Crystal, Space group, System, Method, Remark, Mean electron effective mass [electron masses], observed
cubic GaN, -, -, PBE+SOC, -, 0.16, electron mass 0.15 m_e (zincblende)
Mg4CdZnAs4, Pm, -0.5% biaxial strain in the (100) plane, DFT (PBE), "doubtful: the k-points may have missed a band edge, or a crossing of bands", 0.20, -